Calculated properties

DD-PBE0 run on interstitial H in amorphous In-Ga-Zn oxide (In:Ga:Zn = 4:2:3) (remark: a learned potential made the glass; not checked against measurements; only 10 of 24 sites gave a value; a larger cell would probably lower r2SCAN's barrier at most sites) finished: standard deviation across sites of the minimum activation energy for a single hop of H from a metal to a hydroxyl, in the -1 charge state = 0.47 eV
DD-PBE0 run on two H trapped at one O vacancy in amorphous In–Ga–Zn–O with an In:Ga:Zn cation ratio of 2:1:3 (remark: a learned potential made the glass; not checked against measurements; a larger cell would probably lower r2SCAN's barrier at some sites) finished: s.d. among sites of the barrier for the easiest single hop taking two metal-bound hydrogen atoms to one metal-bound hydrogen atom and an OH group (defect charge 0) = 0.36 eV
DFT (r2SCAN) run on one hydrogen atom at an oxygen vacancy site in amorphous InGaZnO4 with a low density of 4.75 g/cm³ (remark: a learned potential made the glass; not checked against measurements) finished: standard deviation across sites of the minimum activation energy for a single hop of H from a metal to a hydroxyl, in the +1 charge state = 0.39 eV, σ(Ea,min) over sites for a single metal-to-metal H hop, q = +1 = 0.59 eV
DD-PBE0 run on hydrogen interstitial defect in a-In-Zn-O, In/Zn = 1/5 (remark: a learned potential made the glass; not checked against measurements) finished: σ(Em,min) over sites, proton hop to another O, q = +1 = 0.22 eV